DFT results

Formula	Symmetry	Theory	Theoretical bandgap [eV]
cubic SrGeBr6	Fm-3m, #225	HISS	1.88
trigonal Co2Al3	P-3m1, #164	HSE06	0.00
CaH4O2BrCl	Imm2	MS1	5.64
orthorhombic NiIrWSi3	Pmm2, #25	HSE06	0.00
orthorhombic SrGeO2	Pmmn, #59	LDA	1.91
rhombohedral Hf2PbSnO6	R3m, #160	HSE06	3.53
trigonal Mg2BaP2	P-3m1, #164	HSE06	1.80
tetragonal AgBSnO4	I-4, #82	evGW0@PBEsol	2.77